Computed values

| crystal | system | theory | remark | distance from the attacked Mg to the leaving O [Å] | distance from the attacked Mg to the molecule's N [Å] | distance from the molecule's N to the transferred H [Å] | distance from the leaving O to the transferred H [Å] |
|---|---|---|---|---|---|---|---|
| non-crystalline CaMgSi2O6 | reaction Mg-O + NH3 → Mg-NH2 + H-O of one molecule with one Mg-O bond, at one 1.99 Å bond picked as typical, with the attacked Mg bonded to 5 O, and the leaving O to 1 Si, 1 Mg and 1 Ca at angles of 101° and 114° to the bond, with the molecule beside it, before it reacts | r2SCAN+rVV10 | a learned potential made the glass; other bonds change too | 2.01 | 3.30 | 1.02 | 2.75 |